## Ge4Si4B9As8N9 in P3m1
r2SCANh results
net magnetic moment: 0.00 μB per atom

## NbRbB2O6 in Cmc2_1
r²SCAN results
net magnetic moment: 0.00 μB per atom

## W2Sr3O9 in C2/c
HSE results
net magnetic moment: 0.00 μB per atom

## GdSb8B7F64 in Pm
r2SCAN+rVV10 results
remark: the magnetic order is undecided
net magnetic moment: 0.09 μB per atom